First-principles data

Calculations on a defect pair of Zn substituting for Al and a N monovacancy in wurtzite AlN (#186) (charge -1, spin 1/2, about Cs symmetry, nucleus: N with 4 Al at 1.87 to 1.89 Å, 1.88 Å from the atom with the most spin) with r2SCAN on HSE06 geometries (remark: in a test radical the isotropic part was over 25% off the all-electron value) yield a ¹⁴N Fermi contact hyperfine constant of 22.7 MHz and an axial part b of the ¹⁴N hyperfine interaction (A∥ = a_iso + 2b) of 2.27 MHz.
With PBEsol on HSE06 geometries, we obtain for a defect pair of O substituting for N and a B monovacancy in BN (#216) (charge -1, spin 1/2, about Cs symmetry, nucleus: N with 4 B at 1.56 to 1.59 Å, 2.44 Å from the atom with the most spin, mean of 2 alike) a ¹⁴N Fermi contact hyperfine constant of 5.60 MHz, an axial part b of the ¹⁴N hyperfine interaction (A∥ = a_iso + 2b) of 2.08 MHz, a ¹⁴N NQCC of 0.06 MHz and a N↑ − N↓ in the atom's Voronoi cell of 0.033 electrons.